Formula & Symmetry & Case & Theory & Remark & Result \\
\hline
carbon-depositing step CCCCC* → CCCC* + C* on silicon-terminated TaSi$_2$(10$\bar{1}$2) & - & - & harmonic transition-state theory on r²SCAN+rVV10//rev-vdW-DF2 & the same calculation in rev-vdW-DF2 missed its lab check on barriers; the surface itself rearranges & lg(k$_{fwd}$/s⁻¹) at 200 °C -1.0; lg(k$_{fwd}$/s⁻¹) at 300 °C 1.5; lg(k$_{fwd}$/s⁻¹) at 400 °C 3.2; log10 of the reverse rate coefficient in s⁻¹ per surface site at 300 °C, for unit coverages of the reacting species -2.8 \\
bare TiN(100) versus amorphous SiO$_2$ with 4.1 OH per nm² & - & initial uptake of tricarbonyl(trimethylenemethane)ruthenium after the inhibitor acetylacetone (enol) (100 Pa; a full layer wherever it stays), P$_{prec}$ = 10 Pa & transition-state theory on rev-vdW-DF2//r²SCAN+rVV10 (no better than guessing on published processes) & this method missed its lab check on sticking probabilities; first steps on ideal surfaces, not a film's selectivity; one patch of a glass that a learned potential made; the reference surface relaxed to a lower form; the slab has a lower form; this approach missed its lab check on selectivity; uptake on TiN(100) may be too low & log10 of the uptake rate ratio, TiN(100) versus SiO$_2$, 150 °C -35.8 \\
amorphous oxide with a metal composition of In:Ga:Zn = 1:4:1 & - & Ga atom (with a share of the trapped electrons; neighbours O at 1.91, 1.99, 2.05 and 2.06 Å; nearest metal Ga at 2.51 Å; 1.42 Å from the defect) at an O vacancy (charge 0; the missing O was bonded to 3 Ga; nearest metals Ga at 1.4 Å, Ga at 1.6 Å, Ga at 2.1 Å, Ga at 2.8 Å and Ga at 3.4 Å) & LAK on r²SCAN geometries & such values missed their lab check; a learned potential made the glass & gallium-71 quadrupolar coupling C_Q -12.4 MHz; EFG asymmetry parameter η 0.59 \\
the gas-phase reaction Cr(C2Me2)(CO)5 → Cr(CO)5 + butyne & - & C2Me2: 2-butyne, butyne: 2-butyne & a collision-limit estimate on ωB97M(2)//PBE0-D3(BJ) & not checked against measurements & log10 of an upper bound on the high-pressure rate constant in s⁻¹ at 200 °C 5.4; log10 of an upper bound on the high-pressure rate constant in s⁻¹ at 300 °C 7.7; log10 of an upper bound on the high-pressure rate constant in s⁻¹ at 400 °C 9.3 \\
red copper oxide & Pn$\bar{3}$m & Cu monovacancy, charge -1, atom: O with 3 Cu at 1.81 to 1.82 Å, 1.6 Å from the defect & r2SCAN meta-GGA & - & ground-state partial charge on oxygen from Bader analysis -1.04 e; defect-induced change in the Bader charge on oxygen 0.06 e \\
the gas-phase dissociation NiI2 → NiI + I & - & - & CCSD(T)//ωB97X-D3(BJ) & not checked against measurements & bond cleavage energy at 0 K 2.38 eV \\
tetragonal (P42/nmc) Hf0.5Zr0.5O2 with Ce on 6.25% of the cation sites & - & clamped to the polar phase's (111) plane at -1% biaxial strain, in its own lowest orientation, one quasi-random Hf15Zr15Ce2O64 cell & r²SCAN+rVV10 & - & average Born effective charge of Ce 5.38 e; average Born effective charge of Hf 5.35 e; average Born effective charge of Zr 5.44 e; average Born effective charge of O -2.70 e \\
β-Si$_3$N$_4$(0001) surface with OH and NH densities of 6.0 and 6.0 nm⁻², respectively & - & reaction O-H* + Hf(NMe2)4 → O-Hf(NMe2)3* + HNMe2 (Hf(NMe2)4 = tetrakis(dimethylamido)hafnium) at a full inhibitor layer of bis(dimethylamino)dimethylsilane (bound by SiMe2(NMe2)2 + H* → SiC4H12N* + C2H7N; 2.0 per nm²), less one molecule per cell,, 1.50 nm² surface unit cell, gas-phase pressure of 10 Pa & transition-state theory on ωB97M-V//r²SCAN+rVV10 & not checked against measurements; an unconfirmed saddle; the slab has a lower form; with estimated vibrations & Arrhenius E$_a$ of the reaction from the adsorbed state at 250 °C 0.01 eV; log10[k(250 °C)/s⁻¹] for the adsorbed precursor state reacting 11.0; log10(k_−1/s⁻¹) for the reverse step at 250 °C 6.4; base-10 logarithm of the reactive sticking coefficient, 250 °C 0.0 \\
am-HfO$_2$ with 6.7 F per nm² of surface & - & reaction HfI2* + 2 F* → Hf vacancy + HfF2I2(g) at a top Hf atom (originally bonded to 5 F and 1 O), 1.19 nm² surface cell & HSE06-D3(BJ)//r²SCAN+rVV10 & not checked against measurements; a state may be metastable; one patch of a glass that a learned potential made; the surface is metastable, as it has a lower form & E$_{des}$(etch product) 4.22 eV \\
a single Au adatom on one layer of pseudomorphic Au on W(110) & - & - & transition-state theory on RPBE with r²SCAN+rVV10's prefactor & not checked against measurements; the added element's arrangement is assumed & hopping rate per path in the easiest direction at 25 °C 2.8e+08 s⁻¹; hopping rate per path in the easiest direction at 100 °C 1.5e+09 s⁻¹; hopping rate per path in the easiest direction at 250 °C 9.5e+09 s⁻¹; hopping rate per path in the easiest direction at 400 °C 2.7e+10 s⁻¹ \\
hydroxylated rutile SnO2(110), with 4.7 terminal OH and 4.7 bridging OH per nm² & - & inhibitor layer of butanethiol (bound by BuSH + OH* → C4H9S* + H2O), 0.8 molecules per nm² in a 1.29 nm² surface cell & r²SCAN+rVV10 & this layer may not form & mean S-Sn bond length to the surface 2.48 Å; mean Q$_{Bader}$ of a molecule's largest adsorbed fragment -0.42 e; change in the surface-normal dipole moment per cell compared with the uninhibited surface, positive if its positive end is on the vacuum side 0.12 e Å \\
HCl on the Co(0001) surface covered by one monolayer of H occupying fcc threefold hollows & - & intact molecule, surface coverage 1.19 nm^-2 & r²SCAN+rVV10 & - & total Bader charge summed over the adsorbate atoms, net of nuclear charge -0.03 e; Δφ upon adsorption 0.50 eV; magnitude of the net Hirshfeld spin moment on the adsorbate 0.00 Bohr magnetons \\
gas-phase ion-pair formation e⁻ + PO(OMe)2 → P(OMe)2⁺ + O⁻ + e⁻ & - & - & CCSD(T)//ωB97X-D3(BJ) & not checked against measurements & thermochemical threshold at 0 K 10.41 eV \\
monoclinic (P21/c) Hf0.5Zr0.5O2 with Mg on 3.12% of the cation sites and compensating vacancies on 1.56% of the O sites & - & clamped to the polar phase's (001) plane at +2% biaxial strain, in its own lowest orientation, one quasi-random Zr16Hf15MgO63 cell & r²SCAN+rVV10 & - & effective CN of Mg 5.7; average bond distance of Mg to its bonded neighbors 2.119 Å; effective CN of Hf 6.6; average bond distance of Hf to its bonded neighbors 2.123 Å; effective CN of Zr 6.6; average bond distance of Zr to its bonded neighbors 2.135 Å \\
a-InGaZnO$_4$ (low density, 5.53 g/cc) & - & O atom (neighbours Ga at 1.84 Å (which has 4 O), Zn at 1.92 Å (4 O), In at 2.07 Å (5 O)), quenched structure 8, no defects & r²SCAN ΔSCF & not checked against measurements; a learned potential made the glass & O 1s core-level shift (CLS) from the mean O binding energy in the pristine film 0.49 eV \\
HfZrO4 & Pc & vacancy of O, polar orthorhombic phase, Hf and Zr in alternate (001) planes, charge -1, spin 1/2, on the O site with 2 Hf and 2 Zr at a mean 2.19 Å, about C1 symmetry, nucleus: Hf with 6 O at 2.04 to 2.23 Å, 3.39 Å from the atom with the most spin & HSE06 hybrid DFT & hardly checked against measurements for such a metal; the isotropic part lacks core polarization & principal component of A(¹⁷⁷Hf) with the smallest absolute value 54.0 MHz; ¹⁷⁷Hf principal hyperfine coupling constant (middle by magnitude) 57.6 MHz; ¹⁷⁷Hf principal hyperfine coupling constant (largest in magnitude) 70.8 MHz \\
bare TiN(100) & - & F atom (in C4F6; bonded to C; F-C 1.30 Å; one of 2 alike) of reacted octafluorocyclobutane (split into C4F6 (on Ti) and 2 × F (on Ti)), coverage 0.86 per nm² & r²SCAN on r²SCAN+rVV10 geometries & other products may be lower; a charge-transfer final state, so the main line may lie higher & Bader charge on F in the core-hole state, including the charge of the hole -0.01 e; number of electrons gained by the adsorbate on core-hole formation from Bader analysis, which overestimates the charge transfer 0.80 \\
the Σ11 (554)/(-1-18)[1-10] asymmetric tilt grain boundary in bcc Nb & - & - & DFT (PBEsol) & not checked against measurements & work of separation (W$_{sep}$) 4.01 J m-2 \\
gaseous MgBr(OH) & - & name: bromo(hydroxo)magnesium & B2GP-PLYP-D3(BJ)//ωB97X-D3(BJ) & not checked against measurements & IP_vert 10.69 eV; adiabatic IE 10.44 eV; vertical electron affinity 0.23 eV; EA_ad 0.71 eV; first VDE of the corresponding monoanion 1.59 eV \\
V_O near the a-Al$_2$O$_3$/a-In$_3$GaZn$_2$O$_8$ interface & - & 2.2 Å into the amorphous Al2O3 from interface 1, total charge +2, reaction: H in the O vacancy + H on a nearby anion → the vacancy + H2 & r2SCAN meta-GGA & one path at one site in one model; the reactants have a lower arrangement; only H's modes are counted, with one too many at the saddle; not checked against measurements & ZPE correction to E$_a$,fwd with ordinary hydrogen (protium) -0.099 eV; ZPE(TS) − ZPE(initial state), D isotope -0.070 eV; ZPE correction to the reverse activation energy (H) -0.012 eV; ZPE correction to the reverse activation energy (D) -0.008 eV; ΔZPE of reaction for H -0.087 eV; ΔZPE of reaction for D -0.062 eV \\
gas-phase dissociative electron attachment e⁻ + Zr(NH2)(NMe2)2 → Zr(NMe2)2 + NH2⁻ & - & - & ωB97M-V//ωB97X-D3(BJ) & not checked against measurements; a ground state's spin is unsure; spin-contaminated & thermochemical threshold at 0 K 3.76 eV \\
oxygen–cadmium neutral-atom pair in isolation & - & ΔE = E$_{pair}$ − ΣE_atom, lowest electronic state identified & scalar-relativistic Hartree-Fock & not checked against measurements & interaction energy at a separation of 0.5 Å 781.7 eV; interaction energy at a separation of 0.6 Å 429.7 eV; interaction energy at a separation of 0.7 Å 247.8 eV; interaction energy at a separation of 0.8 Å 149.4 eV; interaction energy at a separation of 0.9 Å 92.71 eV; interaction energy at a separation of 1 Å 58.32 eV \\
amorphous oxide with a metal composition of In:Ga:Zn = 1:2:1 & - & O atom (bonded to 2 In, 1 Ga and 1 Zn; 3.05 Å from the defect) at interstitial H (charge +1; as a hydroxyl; nearest metals Ga at 2.4 Å, Zn at 2.7 Å, In at 2.7 Å, Ga at 2.8 Å and In at 3.0 Å) & HSE06 on r²SCAN geometries & such values missed their lab check; a learned potential made the glass & NQCC C_Q for ¹⁷O 2.58 MHz \\
amorphous SiCN:H with a hydrogen content of 39 at.% (simulation cell Si$_{36}$N$_{22}$C$_{28}$H$_{54}$) & - & reaction Si-CH3 + H2S → Si-SH + CH4 of one molecule with one Si-CH3 bond, Si–C scission at a site chosen as representative, 1.85 Å bond, target Si bound to 1 H, 2 N and 1 C, leaving-group C to 3 H and 1 Si at 110°, 111° and 111° to the cleaved bond & r²SCAN on r²SCAN+rVV10 geometries & the same calculation in r2SCAN+rVV10 missed its lab check on reaction energies; the glass is a bond-switching model & E$_{products}$ − E$_{reactants}$ (free molecule and empty glass as reactants, byproduct removed to the gas phase) -0.80 eV \\